First-principles data

DFT-r2SCAN gives Na₂MgZrSe₄ (P2/m, monoclinic) a shortest distance from Se to its first shell of neighbours of 2.688 Å and a longest distance from Se to its first shell of neighbours of 3.017 Å.

rSCAN predicts that La₂CaTiO₆ (R3̄, rhombohedral) has a theoretical smallest direct gap of 3.786 eV.

rVV10 gives C₅P₄ (R3c, rhombohedral) a formation energy of 1.0 eV per atom.

DFT-r2SCAN gives Ni₂C (Pnnm, orthorhombic) a lowest optical phonon at the zone centre (negative if imaginary) of 120.4 cm⁻¹.